Computed values

* isolated neutral Na–Si atom pair, lowest electronic state found, head-on collision, by centre-of-mass energy: scalar-relativistic r2SCAN (remark: not checked against measurements) internuclear separation at closest approach for E = 1000 eV 0.3534 Å, internuclear separation at closest approach for E = 3000 eV 0.2172 Å
* the aqueous cleavage of the Si-Cl bond of Si(SiH3)3-Cl (a cluster model of silicon after a halogen's etch) by HO2⁻ (keeping its O-O bond), 3 further explicit waters, etchant at 1 mol/L, associative path: r2SCAN-D4/SMD//B3LYP-D4 (remark: this method missed its lab check; no saddle was found, so a constrained structure stands in for it; in ωB97M-V/SMD it lies below a neighboring minimum, so is no barrier from that side) G(TS1) − G(separated reactants) for Si–O formation at 25 °C 26.1 kJ/mol
* amorphous SiO2 with a monoclinic HfO2(001) overlayer, Hf atom (bonded to 7 O at 2.04 to 2.43 Å; 2.5 Å from the defect's centre; 0.7 Å into the monoclinic HfO2 from the interface) at interstitial H (charge +1; 0.4 Å into the amorphous SiO2 from the interface) in a stack: PBEsol ΔSCF on HSE06 geometries (remark: atoms' shifts narrowly missed their lab check; one small model of the interface; the frozen core made Hf's shifts 21% too large in test molecules) Hf 4f BE shift vs. the mean BE inside defect-free m-HfO2 0.81 eV, initial-state binding-energy shift ΔE_init of Hf 4f w.r.t. the interior average of pristine monoclinic-phase HfO2 0.67 eV, core-hole screening contribution to the Hf 4f binding energy shift, referenced to the average over interior sites of defect-free m-HfO2 0.14 eV
* zinc-blende AlAs, Zn in an interstitial position, charge +2: PBEsol Zn self-force constant (same in all directions) 5.1 eV/Å²
* the reaction CH3CH2C* → CH3CHC* + H* on Si-terminated TaSi2(10-12): r2SCAN+rVV10//rev-vdW-DF2 (remark: the same calculation in rev-vdW-DF2 missed its lab check) activation energy from the adsorbed reactant 0.81 eV
* amorphous multicomponent oxide with In, Ga and Zn cations in a mole ratio of 1:3:2, O atom (bonded to 1 In, 1 Ga and 2 Zn; 2.96 Å from the defect) at interstitial H (charge +1; as a hydroxyl; nearest metals Zn at 2.5 Å, In at 2.7 Å, Zn at 2.8 Å, Ga at 3.0 Å and Zn at 3.0 Å): HSE06 on r2SCAN geometries (remark: such values missed their lab check; a learned potential made the glass) ¹⁷O C_Q -4.58 MHz
* amorphous In-Ga-Zn oxide (In:Ga:Zn = 1:3:6), O atom (bonded to 1 In, 1 Ga and 1 Zn; to 1 In and 2 Ga without the defect; 3.18 Å from the defect) at an O vacancy holding one H (charge +1; as H on metal; the missing O was bonded to 2 In, 1 Ga and 1 Zn; nearest metals In at 1.8 Å, Zn at 2.2 Å, Ga at 2.2 Å, In at 2.5 Å and Zn at 3.4 Å): LAK on r2SCAN geometries (remark: such values missed their lab check; a learned potential made the glass; includes a lasting rearrangement of the glass) ¹⁷O C_Q 3.45 MHz
* α-quartz SiO2(0001) with 9.7 F per nm², recoil ejection of F from the surface, kick along the outward normal to the F atom, which has 1 F-Si bond to the surface and is outermost, 1.44 nm² cell at 0 K, one trajectory after a recoil of 8.681 eV: r2SCAN molecular dynamics highest force resisting the escape of F from the surface 5.00 eV/Å, upward shift of the fluorine atom where the force is largest 0.53 Å, ejection angle from the surface normal as the F clears the surface 29 degrees, surface-parallel component of the F kinetic energy at escape 0.22 eV, kinetic energy of the substrate when F clears the surface 0.42 eV, largest displacement of any substrate atom when the fluorine atom breaks free of the surface 0.58 Å
* β-Si3N4(0001) surface with 6.0 NH2/nm² and 6.0 NH/nm², reaction N-Si(SiCl3)Cl2* + NH3 → N-Si(SiCl3)Cl(NH2)* + HCl (co-reactant's ligand exchange; following N-H* + Si2Cl6 → N-Si(SiCl3)Cl2* + HCl; the grafted Si is bonded to one NH of the surface; SiCl3 = trichlorosilyl), 1.50 nm² cell: rev-vdW-DF2//r2SCAN+rVV10 (remark: r2SCAN+rVV10 missed its lab check on barriers; the saddle may be that of another motion) barrier height referenced to the adsorbed state 0.64 eV, ETS − E(separated reactants) 0.15 eV, reverse activation energy from an intermediate 0.41 eV, maximum uphill energy along the full pathway through desorption, from any state to any later one 0.89 eV
* Si(100)-(2×1), with one H on each dimer atom, etch step (*Si)2(*SiH)SiH + Cl2(g) → (*Si)(*SiH)SiHCl + *SiCl (Cl2 breaking the Si-Si back bond), 1.18 nm² cell: r2SCAN+rVV10 (remark: other bonds change too; the saddle covers only part of the step) ΔZPE of activation from the adsorbed state -0.02 eV, zero-point energy correction to the transition-state energy, relative to the separated reactants -0.01 eV
* one fluorine atom incorporated on the titanium sublattice of Al3Ti at 4.0 Å below the aluminum-terminated (110) face, F relaxes off the site: rev-vdW-DF2 (remark: this method missed its lab check on pure metals) F_Ti defect formation energy with chemical potentials fixed by gas-phase HF minus ½ H2 for F and the elemental solid for Ti 1.53 eV
* gas-phase dissociative ionization e⁻ + 4-MeC6H4NH2 → C7H8N (SMILES Cc1ccc([NH])cc1) + H⁺ + 2 e⁻, parent molecule: 4-methylaniline: CCSD(T)//ωB97X-D3(BJ) reaction threshold energy from thermochemistry at 0 K 17.43 eV
* alpha-Al2O3 (space group R-3c), Cl on O's site next to interstitial H, charge 0, C1 symmetry, local vibrational mode: the 3rd highest of 3, a bend or wag of H across its bonds to Al and Al: PBEsol at r2SCAN's lattice harmonic vibrational frequency (80-site supercell, single k-point) 1253 cm-1
* Cl⁺ fragment ion production via e⁻ + ScOCl → ScO + Cl⁺ + 2e⁻ in the gas phase: PBE0-D3(BJ)//ωB97X-D3(BJ) (remark: not checked against measurements) reaction threshold energy from thermochemistry at 0 K 17.68 eV
* the gas-phase reaction Mo(EtCp)2H2 + NH3 → Mo(EtCp)H2(NH2) + EtCpH: transition-state theory on ωB97M-V//PBE0-D3(BJ) (remark: not checked against measurements; the saddle lies below the separated products; the barrier from the reactants' complex may be much higher) common logarithm of the pseudo-unimolecular rate constant in s⁻¹ at 200 °C with the co-reactant at 100 Pa -22.2, common logarithm of the pseudo-unimolecular rate constant in s⁻¹ at 300 °C with the co-reactant at 100 Pa -17.9, common logarithm of the pseudo-unimolecular rate constant in s⁻¹ at 400 °C with the co-reactant at 100 Pa -14.9
* CCHCHCCHC adsorbed on Rh(111) with an O precoverage of 6.0 nm⁻², 1.01 nm² cell: rev-vdW-DF2 (remark: this method missed its lab check on clean surfaces) energy of formation from CH4(g) and H2(g) 7.29 eV, adsorption energy relative to that on the clean surface (positive = destabilized) 1.16 eV
* 5-layer stack of WS2 in AbA CaC BcB CbC BcB stacking, sites lettered from the bottom, anions in capitals: LDA (remark: not checked against measurements) vertical distance between the adjacent surface atomic planes of layers 1 and 2, counted from the bottom 2.936 Å, vertical distance between the adjacent surface atomic planes of layers 2 and 3, counted from the bottom 2.941 Å, vertical distance between the adjacent surface atomic planes of layers 3 and 4, counted from the bottom 2.953 Å, vertical distance between the adjacent surface atomic planes of layers 4 and 5, counted from the bottom 2.949 Å
* bare Ru(0001), bis(ethylcyclopentadienyl)ruthenium adsorbed on a full inhibitor layer of hexamethyldisilazane (bound by SiMe3(NHSiMe3) → Si2C6H18N* + ½ H2; 1.9 per nm²), 1.57 nm² cell: transition-state theory on r2SCAN+rVV10 (remark: not checked against measurements; with estimated vibrations) Arrhenius activation energy of molecular desorption at 250 °C 0.60 eV, log10 of the pre-exponential factor for molecular desorption in s⁻¹ at 250 °C 18.2, common logarithm of k_des in s⁻¹ for the molecularly adsorbed species leaving intact at 150 °C 11.1, common logarithm of k_des in s⁻¹ for the molecularly adsorbed species leaving intact at 250 °C 12.4
* low-density non-crystalline InGaZnO4 (mass density 5.53 g/cm³), Zn atom (bonded to 3 O; to 4 O without the defect; 1.99 Å from the defect) at an O vacancy (charge 0; the missing O was bonded to 1 In, 1 Ga and 2 Zn; nearest metals In at 1.9 Å, Zn at 2.0 Å, Zn at 2.2 Å, Ga at 2.3 Å and Zn at 3.6 Å): r2SCAN (remark: not checked against measurements; a learned potential made the glass; with the core hole its sign may differ) initial-state Zn 1s core-level binding energy shift relative to the Zn average in the defect-free film 0.64 eV, Zn 1s binding energy shift in the initial-state approximation, relative to the same atom without the defect 0.46 eV
* SiO2 on 4H-SiC(0001) and (000-1), Si atom (bonded to 3 O at 1.71 to 1.84 Å; 0.0 Å from the defect's centre; 4.7 Å into the amorphous SiO2 from the interface at the Si face (0001) of 4H-SiC) at a Si dangling bond (backed by three O) (charge -1; 4.7 Å into the amorphous SiO2 from the interface at the Si face (0001) of 4H-SiC) in a stack: HSE06 (remark: one small model of the interface) Si IAO charge (ground state) 0.80 e
* Mg substituting for Al paired with an N vacancy at the 180° domain wall on (10-10) in wurtzite AlN, the zigzag inversion boundary IDB*, charge +2, defect at (0.333, 0.667, 0) and (-0.333, 0.333, 0) of the non-polar parent's cell, one defect per 93 Å² of wall, wall moving held flat: r2SCAN+rVV10 (remark: not checked against measurements) ΔE‡ for motion of the undefected domain wall, same area of wall 3.109 eV
* an isolated pair of neutral P and Cl atoms, lowest electronic state found, spin-unrestricted: scalar-relativistic r2SCAN S² expectation value at an internuclear distance of 0.45 Å 1.00, S² expectation value at an internuclear distance of 0.5 Å 1.00, S² expectation value at an internuclear distance of 0.6 Å 1.00, S² expectation value at an internuclear distance of 0.7 Å 1.00, S² expectation value at an internuclear distance of 0.8 Å 2.03, S² expectation value at an internuclear distance of 0.9 Å 2.01
* the gas-phase reaction TeCl(NiPr2) → TeCl + NiPr2: a collision-limit estimate on ωB97M(2)//PBE0-D3(BJ) (remark: not checked against measurements; spin-orbit coupling is treated only roughly) common logarithm of an upper bound on the high-pressure-limit rate constant in s⁻¹ at 200 °C -3.6, common logarithm of an upper bound on the high-pressure-limit rate constant in s⁻¹ at 300 °C 0.3, common logarithm of an upper bound on the high-pressure-limit rate constant in s⁻¹ at 400 °C 3.0
* ordered Hf0.5Zr0.5O2 (space group Pc), complex of F incorporated on the O sublattice and a vacancy on the O sublattice, an ordered alloy, in its lowest form at each charge: HSE06 (remark: not checked against measurements) relaxation volume ΔV_rel of the -3 charge state, Fermi energy at the valence band edge 7.2 Å3, relaxation volume in charge state -3 with the Fermi level at the conduction band minimum 1.9 Å3, dE_f/dε_∥ ((001) biaxial strain, tension positive, charge state -3, EF = E_VBM) -25 meV/%, strain derivative of the defect formation energy under uniaxial tension along [100], charge state -3, Fermi level at the VBM 105 meV/%
* rutile SnO2 (space group P4_2/mnm), Y incorporated on the Sn sublattice, charge -1, no free-carrier scattering, 1e20 defects/cm³, 300 K, relaxation-time approximation: HSE06 (partly with r2SCAN force constants) + T-matrix and Boltzmann transport (remark: the same calculation in r2SCAN missed its lab check on dopants that give free carriers; the defect's scattering is probably a little low) frequency below which phonons carry 50% of the heat 2.9 THz, MFP below which phonons contribute 50% of the lattice thermal conductivity 82 nm
* Cl⁺ fragment ion production via e⁻ + CHClBr → CHBr + Cl⁺ + 2e⁻ in the gas phase: PBE0-D3(BJ)//ωB97X-D3(BJ) (remark: not checked against measurements; a ground state's spin is unsure) reaction threshold energy from thermochemistry at 0 K 16.92 eV
* clean Mo(110), reaction [C4H9S]* + TaCl5 → Cl* + [C4H9S]TaCl4* at a full inhibitor layer of butanethiol (bound by BuSH → C4H9S* + ½ H2; 5.9 per nm²), less one molecule per cell,, 1.54 nm² cell: rev-vdW-DF2//r2SCAN+rVV10 (remark: not checked against measurements; the top may be a constrained point on the way into the layer) energy of the transition state with respect to the separated reactants 0.75 eV
* germanium (100)-(2×1) surface with one OH group and one hydrogen atom per dimer and the groups lined up on one side of the row, band of the Hf-O stretch of O bonded to Ge and Hf (mixed with the Ge-O stretch of O bonded to Ge and Hf; one mode per cell) at the reacting site after the step O-H* + HfCl4 → O-HfCl3* + HCl, 1.3 nm² cell: PBEsol (remark: the product may have lower forms) bond length averaged over the stretching bonds 1.904 Å
* ZrO2 in the antipolar Pbca structure, dual-substituted on the cation sublattice with 3.12% Ga and 3.12% Nb, stress-free, one quasi-random Zr30GaNbO64 cell: r2SCAN+rVV10 ECN(Ga) 5.8, d_mean(Ga), bond length 2.047 Å, ECN(Zr) 6.8, d_mean(Zr), bond length 2.148 Å, ECN(Nb) 6.6, d_mean(Nb), bond length 2.047 Å
* breakup of surface-bound CHCHCHCHCH into surface-bound CHCHCCHCH and H fragments on (021)-oriented, Si-terminated C49 TiSi2 (crystal axes chosen so that a < c < b): r2SCAN+rVV10//rev-vdW-DF2 (remark: the same calculation in rev-vdW-DF2 missed its lab check; the barrier may be too low, as DFT didn't follow the whole path) activation energy from the adsorbed reactant 0.20 eV
* B2 RuAl (space group Pm-3m), Cr incorporated on the Al sublattice: PBEsol (remark: not checked against measurements) Ω_rel -1.6 Å3, biaxial strain coefficient of the formation energy, (001) plane, tensile strain positive 24 meV/%, formation energy change per unit tensile strain under [100] uniaxial stress 8 meV/%
* amorphous Si2N2O, reaction Si-N + HF → Si-F + H-N of one molecule with one Si-N bond, lowest found in a search over such bonds: PBE0-D3(BJ) on r2SCAN+rVV10 geometries (remark: barely checked against measurements; a learned potential made the glass; probably about 0.2 eV too low, to judge by coupled cluster on molecules; the molecule may have easier ways to react; the attacked bond doesn't fully break) TS energy (relative to the isolated molecule and bare glass) 0.10 eV